Crystal; Symmetry; Case; Theory; Remark; Result
La2Cu6P3; P-62m; (10-10) surface, t_film = 6.2 Å; PET-OMat-S (machine-learned potential); -; surface energy γ 1.0 J/m2
CdHgSTe; I2_12_12_1; neutral sulfur vacancy (V_S), 32-atom simulation cell, with respect to the elemental phases; GGA-PBEsol; -; formation energy 1.7 eV
Zr3Mn2Au; P4/mmm; (110) surface, 8.9 Å film; HSE; -; "average DOS within approximately ±0.2 eV of the Fermi level 0.650 states/eV per atom; degree of spin polarisation around E_F -7.96 %; highest spin magnetic moment among all atomic sites 3.686 Bohr magnetons"
Ag5Ga4; I4/mmm; -; GGA-PBEsol; -; volume 17 Å³ per atom
LaInO3; P2_1/m; (010) surface, t_film = 8.2 Å; HISS+SOC; -; calculated minimum direct band gap 4.707 eV
BaCa; P4/nmm; -; LDA; doubtful: it includes the strain energy of another functional's geometry; formation enthalpy 0.1 eV/atom
KNaPdS2; Cmc2_1; neutral palladium vacancy (V_Pd), periodic cell with 50 atoms; r2SCAN+D3(BJ); doubtful; net μ_spin per cell 1.999 Bohr magnetons
WMo3Se6Te2; Cm; arsenic substituting for selenium (As_Se) (site 1 of 3), sublattice concentration 1/12; rVV10; -; substitution energy 1.2 eV